- trigonal Hg₃PbSSe₃ in #156, biaxial ε∥ = -3%, (0001) plane: DFT-PBEsol E(ε) − E(0) 12.29 meV/atom, mean in-plane normal stress in the tension-positive convention -2.199 GPa